First-principles data

## amorphous oxide of Ga and Zn in the atomic ratio 5:1, Ga atom (with a share of the trapped electrons; neighbours O at 1.92, 1.95 and 1.96 Å; nearest metal Zn at 2.43 Å; 3.13 Å from the defect) at interstitial H (charge -1; as a hydroxyl; nearest metals Ga at 2.3 Å, Ga at 2.4 Å, Ga at 2.6 Å, Zn at 2.7 Å and Ga at 3.1 Å)
HSE06 on r2SCAN geometries results
remark: such values missed their lab check; a learned potential made the glass; metals trap two of the electrons
quadrupole coupling C_Q of ⁷¹Ga: -22.8 MHz
field-gradient asymmetry η: 0.24

## amorphous oxide of In and Ga in the atomic ratio 1:2, Ga atom (bonded to 5 O; to 4 O without the defect; 3.94 Å from the defect) at an O vacancy holding one H (charge +1; as H on metal; the missing O was bonded to 2 In and 2 Ga; nearest metals Ga at 1.9 Å, In at 2.1 Å, In at 2.3 Å, Ga at 2.5 Å and Ga at 3.7 Å)
r2SCAN results
remark: such values missed their lab check; a learned potential made the glass; the structure isn't a minimum in HSE06
quadrupole coupling C_Q of ⁷¹Ga: -22.2 MHz
field-gradient asymmetry η: 0.50

## amorphous oxide of Ga and Zn in the atomic ratio 2:1, Ga atom (bonded to 4 O; 3.41 Å from the defect) at an O vacancy (charge +2; the missing O was bonded to 2 Ga and 1 Zn; nearest metals Ga at 1.8 Å, Zn at 2.3 Å, Ga at 2.4 Å, Ga at 3.1 Å and Ga at 3.1 Å)
HSE06 on r2SCAN geometries results
remark: such values missed their lab check; a learned potential made the glass
quadrupole coupling C_Q of ⁷¹Ga: -22.0 MHz

## amorphous Ga2O3, Ga atom (bonded to 4 O; 2.39 Å from the defect) at interstitial H (charge +1; as a hydroxyl; nearest metals Ga at 2.4 Å, Ga at 2.5 Å, Ga at 2.5 Å, Ga at 2.6 Å and Ga at 3.0 Å)
HSE06 on r2SCAN geometries results
remark: such values missed their lab check; a learned potential made the glass
quadrupole coupling C_Q of ⁷¹Ga: 23.7 MHz

## amorphous oxide of In and Ga in the atomic ratio 1:5, Ga atom (bonded to 4 O; 2.14 Å from the defect) at an O vacancy with two H 3.9 and 4.1 Å away (charge 0; as two H on metals; the missing O was bonded to 3 Ga; the metals nearest to the vacant site are Ga at 2.1 Å, Ga at 2.1 Å, Ga at 2.8 Å, Ga at 2.9 Å and Ga at 2.9 Å)
r2SCAN results
remark: such values missed their lab check; a learned potential made the glass; includes a lasting rearrangement of the glass
quadrupole coupling C_Q of ⁷¹Ga: -19.1 MHz
field-gradient asymmetry η: 0.61

## amorphous oxide of In and Ga in the atomic ratio 1:1, Ga atom (bonded to 4 O; 2.55 Å from the defect) at interstitial H (charge -1; as a hydroxyl; nearest metals Ga at 2.3 Å, Ga at 2.6 Å, In at 2.6 Å, In at 2.9 Å and Ga at 3.1 Å)
LAK on r2SCAN geometries results
remark: such values missed their lab check; a learned potential made the glass; metals trap two of the electrons, and in HSE06 such forms are almost never as stable as charge +1; includes a lasting rearrangement of the glass
quadrupole coupling C_Q of ⁷¹Ga: 14.1 MHz

## amorphous oxide of Ga and Zn in the atomic ratio 1:2, Ga atom (bonded to 4 O; 3.64 Å from the defect) at interstitial H (charge -1; as H on metal; nearest metals Ga at 1.6 Å, Zn at 2.9 Å, Zn at 3.1 Å, Ga at 3.2 Å and Zn at 3.4 Å)
r2SCAN results
remark: such values missed their lab check; a learned potential made the glass; usually not the lowest form at this charge; the sign means little, as η is near 1
quadrupole coupling C_Q of ⁷¹Ga: 15.3 MHz
field-gradient asymmetry η: 0.98

## amorphous oxide of In and Ga in the atomic ratio 3:1, Ga atom (bonded to 5 O; to 4 O without the defect; 3.67 Å from the defect) at an O vacancy (charge +2; the missing O was bonded to 2 In and 2 Ga; nearest metals Ga at 2.3 Å, In at 2.3 Å, Ga at 2.4 Å, In at 2.6 Å and Ga at 3.4 Å)
HSE06 on r2SCAN geometries results
remark: such values missed their lab check; a learned potential made the glass; includes a lasting rearrangement of the glass
quadrupole coupling C_Q of ⁷¹Ga: 12.6 MHz

## amorphous oxide of In and Ga in the atomic ratio 2:1, Ga atom (neighbours O at 1.83, 1.86, 2.08 and 2.11 Å; H at 1.54 Å; nearest metal In at 3.20 Å; 1.54 Å from the defect) at an O vacancy holding two H (charge 0; as two H on metals; the missing O was bonded to 1 In and 2 Ga; nearest metals Ga at 1.9 Å, Ga at 2.0 Å, In at 2.5 Å, In at 3.1 Å and In at 3.3 Å)
r2SCAN results
remark: such values missed their lab check; a learned potential made the glass
quadrupole coupling C_Q of ⁷¹Ga: -35.3 MHz
field-gradient asymmetry η: 0.66

## amorphous Ga-Zn oxide (Ga:Zn = 1:1), Ga atom (bonded to 5 O at 1.88 to 2.18 Å), defect-free, quenched sample 6
HSE06 on r2SCAN geometries results
remark: such values missed their lab check; a learned potential made the glass
quadrupole coupling C_Q of ⁷¹Ga: -17.4 MHz

## amorphous multicomponent oxide with In, Ga and Zn cations in a mole ratio of 1:4:1, Ga atom (bonded to 4 O; 3.26 Å from the defect) at interstitial H (charge +1; as a hydroxyl; nearest metals Ga at 2.3 Å, Ga at 2.6 Å, In at 2.7 Å, Zn at 3.0 Å and Ga at 3.2 Å)
HSE06 on r2SCAN geometries results
remark: such values missed their lab check; a learned potential made the glass
quadrupole coupling C_Q of ⁷¹Ga: 12.7 MHz

## amorphous multicomponent oxide with In, Ga and Zn cations in a mole ratio of 1:3:6, Ga atom (bonded to 4 O; 3.85 Å from the defect) at an O vacancy (charge +2; the missing O was bonded to 1 Ga and 2 Zn; nearest metals Zn at 2.3 Å, Zn at 2.4 Å, Ga at 2.5 Å, Zn at 2.9 Å and Ga at 3.0 Å)
HSE06 on r2SCAN geometries results
remark: such values missed their lab check; a learned potential made the glass
quadrupole coupling C_Q of ⁷¹Ga: 29.6 MHz

## low-density amorphous InGaZnO<sub>4</sub> (5.24 g/cm³), Ga atom (bonded to 4 O; 3.41 Å from the defect) at an O vacancy with one H 2.6 Å away (charge -1; as H on metal; the missing O was bonded to 2 In and 2 Zn; the metals nearest to the vacant site are In at 1.6 Å, In at 2.0 Å, Zn at 2.2 Å, Zn at 2.3 Å and Ga at 3.4 Å)
LAK on r2SCAN geometries results
remark: such values missed their lab check; a learned potential made the glass; metals trap two of the electrons, and in HSE06 such forms are almost never as stable as charge +1
quadrupole coupling C_Q of ⁷¹Ga: 23.8 MHz

## amorphous multicomponent oxide with In, Ga and Zn cations in a mole ratio of 2:3:1, Ga atom (neighbours O at 1.85, 1.86, 1.93 and 1.94 Å; H at 1.87 Å; nearest metal Zn at 2.86 Å; 1.87 Å from the defect) at interstitial H (charge -1; as H on metal; nearest metals Ga at 1.9 Å, In at 1.9 Å, Ga at 3.0 Å, Ga at 3.2 Å and Ga at 3.3 Å)
LAK on r2SCAN geometries results
remark: such values missed their lab check; a learned potential made the glass; usually not the lowest form at this charge
quadrupole coupling C_Q of ⁷¹Ga: -21.7 MHz
field-gradient asymmetry η: 0.69

## amorphous multicomponent oxide with In, Ga and Zn cations in a mole ratio of 2:1:3, Ga atom (bonded to 4 O; 3.08 Å from the defect) at an O vacancy holding one H (charge -1; as H on metal; the missing O was bonded to 2 In and 1 Ga; nearest metals Ga at 2.0 Å, In at 2.4 Å, In at 2.4 Å, Zn at 3.1 Å and Ga at 3.1 Å)
r2SCAN results
remark: such values missed their lab check; a learned potential made the glass; it may ionize in a larger cell; metals trap two of the electrons, and in HSE06 such forms are almost never as stable as charge +1; includes a lasting rearrangement of the glass
quadrupole coupling C_Q of ⁷¹Ga: 14.9 MHz
field-gradient asymmetry η: 0.34

## amorphous multicomponent oxide with In, Ga and Zn cations in a mole ratio of 3:1:1, Ga atom (bonded to 4 O; 3.31 Å from the defect) at an O vacancy holding two H (charge 0; as two H on metals; the missing O was bonded to 4 In; nearest metals In at 2.1 Å, In at 2.2 Å, In at 2.4 Å, In at 2.6 Å and In at 3.8 Å)
HSE06 on r2SCAN geometries results
remark: such values missed their lab check; a learned potential made the glass; the structure isn't a minimum in HSE06; the sign means little, as η is near 1
quadrupole coupling C_Q of ⁷¹Ga: 13.6 MHz